Computed values

With DFT (r2SCAN), we obtain for Zn replacing Sn in rhombohedral intermetallic Sc₄RuRh₂Sn (R3̄m) (1 out of 4) an electronic DOS in a window of about ±0.4 eV centered on the Fermi energy of 0.478 states/eV per atom.
Calculations on orthorhombic intermetallic MgHf₃Pt₂ (Pmc2₁) with DFT-PBEsol yield an electronic DOS in a window of about ±0.4 eV centered on the Fermi energy of 0.673 states/eV per atom.
Calculations on Si replacing Ga in tetragonal intermetallic ScZn₂Ga₂ (I4/mmm) (1 out of 10) with DFT (r2SCAN) yield an electronic DOS in a window of about ±0.4 eV centered on the Fermi energy of 0.236 states/eV per atom.
Calculations on tetragonal niobium nickel phosphide Nb₄NiP (P4/mcc) with DFT (r2SCAN) yield an electronic DOS in a window of about ±0.4 eV centered on the Fermi energy of 0.786 states/eV per atom.
With hybrid DFT (HSE06), we obtain for a neutral native Ca interstitial in tetragonal intermetallic Ca₂ZnSn (P4/mmm) (supercell size: 32 atoms) an electronic DOS in a window of about ±0.4 eV centered on the Fermi energy of 0.380 states/eV per atom.
With WC, we obtain for a neutral vanadium vacancy defect (5-fold site) in orthorhombic vanadium carbide V₄C₃ (Cmmm) (supercell size: 28 atoms) an electronic DOS in a window of about ±0.4 eV centered on the Fermi energy of 0.553 states/eV per atom.
Calculations on Mg replacing Si in trigonal cobalt aluminum silicide Co₂AlSi₂ (P3̄m1) (dopant: Mg, 16.7%) with N12 yield an electronic DOS in a window of about ±0.4 eV centered on the Fermi energy of 0.537 states/eV per atom.
With optPBE-vdW, we obtain for Sb replacing Cr in AlB2-type CrB₂ (P6/mmm) (1 out of 8) an electronic DOS in a window of about ±0.4 eV centered on the Fermi energy of 0.598 states/eV per atom, a spin polarization P close to the Fermi level of 34.25 %, a net spin magnetization integrated over the cell of 11.98 μ_B and a max. atomic spin moment ms of 2.011 μ_B.
Calculations on Zn replacing Pt in rhombohedral intermetallic Nb₂Mn₃Pt (R3̄m) (1 out of 4) with HISS yield an electronic DOS in a window of about ±0.4 eV centered on the Fermi energy of 0.560 states/eV per atom.
Calculations on a neutral Pu vacancy in PuSi2 (P6/mmm) (36-atom cell) with DFT (LDA) (remark: not the ground state) yield an electronic DOS in a window of about ±0.4 eV centered on the Fermi energy of 1.832 states/eV per atom, a spin polarization P close to the Fermi level of 68.17 %, a net spin magnetization integrated over the cell of 57.87 μ_B and a max. atomic spin moment ms of 4.700 μ_B.
Calculations on orthorhombic intermetallic Pt₅In₂Ga (Pbam) with hybrid DFT (HSE06) yield an electronic DOS in a window of about ±0.4 eV centered on the Fermi energy of 0.251 states/eV per atom and an energy relative to the composition-weighted average of Pt₅Ga₃ and Pt₅In₃ in their Pbam forms of -6.788 meV per atom.
With DFT-PBEsol, we obtain for orthorhombic intermetallic TiAlCoCu₂ (Cmcm) an electronic DOS in a window of about ±0.4 eV centered on the Fermi energy of 0.450 states/eV per atom, a spin polarization P close to the Fermi level of 2.23 %, a max. atomic spin moment ms of 0.735 μ_B and an energy relative to the composition-weighted average of Ti₂CoCu₂ and Al₂CoCu₂ in their I4/mmm forms of -93.75 meV per atom.
Calculations on a neutral Si vacancy defect (site 3 of 5) in tetragonal ordered RuGe₀.₁₂₅Si₀.₈₇₅ (P4/mmm) (supercell size: 32 atoms) with MS-B86bl yield an electronic DOS in a window of about ±0.4 eV centered on the Fermi energy of 0.255 states/eV per atom.
With DFT (LDA), we obtain for Ni replacing Zr in trigonal zirconium boride ZrB₂ (P3̄m1) (1 out of 18) an electronic DOS in a window of about ±0.4 eV centered on the Fermi energy of 0.166 states/eV per atom.
Calculations on monoclinic intermetallic IrAg₂Zn₅ (C2/m) with hybrid DFT (HSE06) yield an electronic DOS in a window of about ±0.4 eV centered on the Fermi energy of 0.244 states/eV per atom.
With r²SCAN+SOC, we obtain for a neutral Pd-on-Sn antisite in hexagonal intermetallic ZrPdSn (P6₃/mmc) (supercell size: 36 atoms) an electronic DOS in a window of about ±0.4 eV centered on the Fermi energy of 0.511 states/eV per atom.
Calculations on Pd substituting for Fe in D019 Fe3Ga (P63/mmc) (1 in 18) with DFT-PBEsol yield an electronic DOS in a window of about ±0.4 eV centered on the Fermi energy of 0.786 states/eV per atom, a spin polarization P close to the Fermi level of -15.99 %, a net spin magnetization integrated over the cell of 37.37 μ_B and a max. atomic spin moment ms of 2.327 μ_B.
Calculations on Ga replacing Ni in cubic intermetallic Ti₂Ni (Fd3̄m) (1 out of 8) with hybrid DFT (HSE06) yield an electronic DOS in a window of about ±0.4 eV centered on the Fermi energy of 0.555 states/eV per atom.
With vdW-DF-cx, we obtain for rhombohedral ordered YTe₀.₅S₀.₅ (R3m) (remark: doubtful: the average over energy may be far from the value at the Fermi level itself, and can even change the other way) an electronic DOS in a window of about ±0.4 eV centered on the Fermi energy of 0.316 states/eV per atom.
Calculations on AlB2-type YB₂ with LDA (VWN) yield an electronic DOS in a window of about ±0.4 eV centered on the Fermi energy of 0.347 states/eV per atom.
Calculations on hexagonal CaBSi (P6̄m2) with DFT (r2SCAN) yield an electronic DOS in a window of about ±0.4 eV centered on the Fermi energy of 0.291 states/eV per atom.
Calculations on Zn substituting for Cu in TiCuAl (I4mm) (1 in 9) with optB88-vdW yield an electronic DOS in a window of about ±0.4 eV centered on the Fermi energy of 0.671 states/eV per atom.
With DFT (r2SCAN), we obtain for Cd substituting for Al in ScAu2Al (Fm-3m) (1 in 8) an electronic DOS in a window of about ±0.4 eV centered on the Fermi energy of 0.415 states/eV per atom.
With hybrid DFT (HSE06), we obtain for Ga replacing Si in tetragonal yttrium copper silicide YCuSi (P4/nmm) (1 out of 8) an electronic DOS in a window of about ±0.4 eV centered on the Fermi energy of 0.268 states/eV per atom.